HSE06 on r2SCAN+rVV10 geometries predicts that a 5-layer stack of WS2 in AbA BcB AbA BaB AbA stacking (sites lettered from the bottom, anions in capitals) (remark: not checked against measurements) has a valence band maximum relative to the vacuum above (at Γ) of -5.513 eV, a share of the valence band maximum on layer 1 from the bottom of 8 %, a share of the valence band maximum on layer 2 from the bottom of 35 %, a share of the valence band maximum on layer 3 from the bottom of 35 %, a share of the valence band maximum on layer 4 from the bottom of 18 % and a share of the valence band maximum on layer 5 from the bottom of 3 %. optB86b-vdW gives 4-layer MoS₂ with AbA BcB CaC BcB stacking (bottom-up stacking notation, uppercase anions) (remark: not checked against measurements) a valence band maximum relative to the vacuum above of -5.494 eV and a conduction band minimum relative to the vacuum above of -4.482 eV. HSE06 on r2SCAN+rVV10 geometries gives a 4-layer stack of BN in Ab Ba Ab Ba stacking (bottom-up stacking notation, uppercase anions) (remark: not checked against measurements) a valence band maximum relative to the vacuum above (at 0.93 of the way from Γ to K) of -6.613 eV, a share of the valence band maximum on layer 1 from the bottom of 18 %, a share of the valence band maximum on layer 2 from the bottom of 32 %, a share of the valence band maximum on layer 3 from the bottom of 32 %, a share of the valence band maximum on layer 4 from the bottom of 18 % and a conduction band minimum relative to the vacuum above (at M) of -1.002 eV. rev-vdW-DF2 with spin-orbit coupling predicts that a parallel bilayer of WSe2 in AbA BcB stacking (under a vertical pressure of 4 GPa, sites lettered from the bottom, anions in capitals) (remark: not checked against measurements) has a valence band maximum relative to the vacuum above (at Γ) of -4.982 eV, a share of the valence band maximum on layer 1 from the bottom of 46 %, a share of the valence band maximum on layer 2 from the bottom of 54 %, a conduction band minimum relative to the vacuum above (at 0.56 of the way from Γ to K) of -4.040 eV, a share of the conduction band minimum on layer 1 from the bottom of 66 % and a share of the conduction band minimum on layer 2 from the bottom of 34 %.